We ran HSE06+SOC on GeSb2Te4 (GST124) (Pbam) and found that its intrinsic σ/τ at room temperature is 0.0025 ×10¹⁸ per Ω m s, its intrinsic σ/τ at 600 K is 0.26 ×10¹⁸ per Ω m s and its intrinsic σ/τ at 900 K is 1.5 ×10¹⁸ per Ω m s.